Computed values

We ran RPA+ on HSE06's orbitals on interstitial sodium (Na_{i}) diffusion in β-Ga2O3 (q = +1) (remark: this method missed its lab check) and found that its diffusion barrier along [0 1 0] is 0.39 eV.
We ran DFT-HSE06 on interstitial potassium (K_{i}) diffusion in diamond-cubic Si (q = +1) and found that its migration energy (E_m) for three-dimensional transport is 1.50 eV.
We ran r²SCAN+U on a learned potential's paths on vacancy-mediated sodium self-diffusion in Mn2Na14O9 [P-3, no. 147] (ion charge: 1, path: the easiest) and found that its activation barrier for hopping is 0.58 eV.
We ran CCSD(T) embedded in RPA+ on interstitial iron (Fe_{i}) diffusion in hexagonal BN (q = +1, unpaired electrons: 3) (remark: this method missed its lab check) and found that its migration energy within the (0 0 1) plane is 0.48 eV.
When interstitial aluminum (Al_{i}) diffusion in B2 AlRu (path: the easiest) is calculated with r²SCAN on a learned potential's paths, the activation barrier for hopping is 0.09 eV.
We ran HSE06 on a learned potential's paths on vacancy-mediated barium self-diffusion in TiZr3Ba4O12 [I4mm, no. 107] (ion charge: 2, path: the easiest) and found that its activation barrier for hopping is 3.67 eV.
When interstitial indium (In_{i}) diffusion in wurtzite ZnO (q = +3) is calculated with DFT-HSE06 (remark: r2SCAN's barrier changed by +0.34 eV from the smaller supercell to the larger, so it may not be converged in the cell's size), the migration barrier within the (0 0 1) plane is 1.45 eV.
When interstitial copper (Cu_{i}) diffusion in chalcopyrite CuBS2 (ion charge: 1, path: the easiest) is calculated with HSE06 on a learned potential's paths, the activation barrier for hopping is 0.10 eV.